DFT results

Within PBEsol+DMFT, YCrF6 in R-3 is found to have a largest local d moment surviving at long times in the paramagnet of 2.933 Bohr magnetons and a largest instantaneous d-electron local moment of 3.015 Bohr magnetons. Within PBEsol+DMFT, VTaSi in P4/nmm, #129 (on the lattice of HfTaSi) is found to have a largest local d moment surviving at long times in the paramagnet of 1.278 Bohr magnetons, a largest instantaneous d-electron local moment of 2.325 Bohr magnetons and a quasiparticle mass renormalisation of 2.062. Within PBEsol+DMFT, spinel MgV2O4 in Fd-3m, #227 (+2% biaxial strain in the (001) plane) (remark: not the ground state) is found to have a largest local d moment surviving at long times in the paramagnet of 1.919 Bohr magnetons and a largest instantaneous d-electron local moment of 2.139 Bohr magnetons. ordered Ta0.625Nb0.375 in P4/mmm, #123 was studied in PBEsol+DMFT, where its largest local d moment surviving at long times in the paramagnet equals 0.146 Bohr magnetons, its largest instantaneous d-electron local moment equals 1.736 Bohr magnetons and its quasiparticle mass renormalisation equals 1.048. MnFeAl3 in Cmcm, #63 was studied in PBEsol+DMFT, where its largest local d moment surviving at long times in the paramagnet equals 1.377 Bohr magnetons, its largest instantaneous d-electron local moment equals 2.203 Bohr magnetons and its quasiparticle mass renormalisation equals 2.296. Within PBEsol+DMFT, δ′-NbN in P63/mmc, #194 (at 10 GPa) is found to have a largest local d moment surviving at long times in the paramagnet of 0.000 Bohr magnetons, a largest instantaneous d-electron local moment of 1.565 Bohr magnetons and a quasiparticle mass renormalisation of 1.070. Within PBEsol+DMFT, CrCoNi2 in P4/mmm, #123 is found to have a largest local d moment surviving at long times in the paramagnet of 1.977 Bohr magnetons, a largest instantaneous d-electron local moment of 2.770 Bohr magnetons and a quasiparticle mass renormalisation of 2.886. Hf2Nb2CN3 in P-3m1, #164 was studied in PBEsol+DMFT, where its largest local d moment surviving at long times in the paramagnet equals 0.014 Bohr magnetons, its largest instantaneous d-electron local moment equals 1.575 Bohr magnetons and its quasiparticle mass renormalisation equals 1.038. Within PBEsol+DMFT, Ni8Sn in I4/mmm, #139 (+3% biaxial strain in the (001) plane, other dimensions held) is found to have a largest local d moment surviving at long times in the paramagnet of 0.288 Bohr magnetons, a largest instantaneous d-electron local moment of 1.033 Bohr magnetons and a quasiparticle mass renormalisation of 2.198. Ta3W4Mo in Pmm2, #25 was studied in PBEsol+DMFT, where its largest local d moment surviving at long times in the paramagnet equals 0.041 Bohr magnetons, its largest instantaneous d-electron local moment equals 1.740 Bohr magnetons and its quasiparticle mass renormalisation equals 1.010. Nb2W in I4/mmm, #139 was studied in PBEsol+DMFT, where its largest local d moment surviving at long times in the paramagnet equals 0.087 Bohr magnetons, its largest instantaneous d-electron local moment equals 1.723 Bohr magnetons and its quasiparticle mass renormalisation equals 1.064. VSnS2Se2 in P-3m1, #164 was studied in PBEsol+DMFT, where its largest local d moment surviving at long times in the paramagnet equals 0.947 Bohr magnetons, its largest instantaneous d-electron local moment equals 1.991 Bohr magnetons and its quasiparticle mass renormalisation equals 1.928. RuCo2Ni2 in R-3m, #166 (-0.8% biaxial strain in the (0001) plane) was studied in PBEsol+DMFT, where its largest local d moment surviving at long times in the paramagnet equals 0.908 Bohr magnetons, its largest instantaneous d-electron local moment equals 1.663 Bohr magnetons and its quasiparticle mass renormalisation equals 2.207. Within PBEsol+DMFT, FeRuAl4 in Cmmm, #65 is found to have a largest local d moment surviving at long times in the paramagnet of 0.127 Bohr magnetons, a largest instantaneous d-electron local moment of 1.603 Bohr magnetons and a quasiparticle mass renormalisation of 1.276. LaRuGe in P4/nmm was studied in PBEsol+DMFT, where its largest local d moment surviving at long times in the paramagnet equals 0.057 Bohr magnetons, its largest instantaneous d-electron local moment equals 1.484 Bohr magnetons and its quasiparticle mass renormalisation equals 1.055. Ni2AuCd in P4/mmm, #123 was studied in PBEsol+DMFT, where its largest local d moment surviving at long times in the paramagnet equals 0.225 Bohr magnetons, its largest instantaneous d-electron local moment equals 0.961 Bohr magnetons and its quasiparticle mass renormalisation equals 1.940. Within PBEsol+DMFT, La2Rh4FeNiB2 in I4/mmm, #139 is found to have a largest local d moment surviving at long times in the paramagnet of 2.034 Bohr magnetons and a largest instantaneous d-electron local moment of 2.376 Bohr magnetons. Within PBEsol+DMFT, LaNi2B2C in I4/mmm, #139 (on the lattice of LaIr2B2C) is found to have a largest local d moment surviving at long times in the paramagnet of 0.071 Bohr magnetons, a largest instantaneous d-electron local moment of 1.051 Bohr magnetons and a quasiparticle mass renormalisation of 1.279. Ti3Cd2 in R-3m, #166 was studied in PBEsol+DMFT, where its largest local d moment surviving at long times in the paramagnet equals 0.604 Bohr magnetons, its largest instantaneous d-electron local moment equals 1.812 Bohr magnetons and its quasiparticle mass renormalisation equals 1.528. Within PBEsol+DMFT, WRu3Al2 in P4/mmm, #123 is found to have a largest local d moment surviving at long times in the paramagnet of 0.071 Bohr magnetons, a largest instantaneous d-electron local moment of 1.476 Bohr magnetons and a quasiparticle mass renormalisation of 1.088. MgZrNi2 in Immm was studied in PBEsol+DMFT, where its largest local d moment surviving at long times in the paramagnet equals 0.091 Bohr magnetons, its largest instantaneous d-electron local moment equals 0.993 Bohr magnetons and its quasiparticle mass renormalisation equals 1.231. Within PBEsol+DMFT, ScCo2ZnGe2 in P-3m1, #164 is found to have a largest local d moment surviving at long times in the paramagnet of 0.157 Bohr magnetons, a largest instantaneous d-electron local moment of 1.366 Bohr magnetons and a quasiparticle mass renormalisation of 1.291. Nb2BP in P63/mmc, #194 was studied in PBEsol+DMFT, where its largest local d moment surviving at long times in the paramagnet equals 0.048 Bohr magnetons, its largest instantaneous d-electron local moment equals 1.688 Bohr magnetons and its quasiparticle mass renormalisation equals 1.063. Within PBEsol+DMFT, half-Heusler TiPtGe (-1% uniaxial strain along [001]) is found to have a largest local d moment surviving at long times in the paramagnet of 0.055 Bohr magnetons and a largest instantaneous d-electron local moment of 1.574 Bohr magnetons. Within PBEsol+DMFT, ZrV2CN2 in Imm2, #44 is found to have a largest local d moment surviving at long times in the paramagnet of 0.459 Bohr magnetons, a largest instantaneous d-electron local moment of 1.815 Bohr magnetons and a quasiparticle mass renormalisation of 1.504. Within PBEsol+DMFT, Zr2TiC3 in I4/mmm, #139 is found to have a largest local d moment surviving at long times in the paramagnet of 0.004 Bohr magnetons, a largest instantaneous d-electron local moment of 1.475 Bohr magnetons and a quasiparticle mass renormalisation of 1.016. MgCaRh2Ge2 in P4mm was studied in PBEsol+DMFT, where its largest local d moment surviving at long times in the paramagnet equals 0.033 Bohr magnetons, its largest instantaneous d-electron local moment equals 1.145 Bohr magnetons and its quasiparticle mass renormalisation equals 1.040. Co2NiMgN in P4/mmm, #123 was studied in PBEsol+DMFT, where its largest local d moment surviving at long times in the paramagnet equals 0.720 Bohr magnetons, its largest instantaneous d-electron local moment equals 1.505 Bohr magnetons and its quasiparticle mass renormalisation equals 2.547. HfZrTa2V4Ge4 in I4mm, #107 was studied in PBEsol+DMFT, where its largest local d moment surviving at long times in the paramagnet equals 0.105 Bohr magnetons, its largest instantaneous d-electron local moment equals 1.823 Bohr magnetons and its quasiparticle mass renormalisation equals 1.123. Within PBEsol+DMFT, ZrTi3Fe2Al6 in R3m, #160 is found to have a largest local d moment surviving at long times in the paramagnet of 0.890 Bohr magnetons, a largest instantaneous d-electron local moment of 1.931 Bohr magnetons and a quasiparticle mass renormalisation of 1.490. Within PBEsol+DMFT, YRh2Sn in I4/mmm is found to have a largest local d moment surviving at long times in the paramagnet of 0.031 Bohr magnetons, a largest instantaneous d-electron local moment of 1.171 Bohr magnetons and a quasiparticle mass renormalisation of 1.081. Hf2VPt in Fm-3m, #225 was studied in PBEsol+DMFT, where its largest local d moment surviving at long times in the paramagnet equals 1.293 Bohr magnetons, its largest instantaneous d-electron local moment equals 2.201 Bohr magnetons and its quasiparticle mass renormalisation equals 2.068.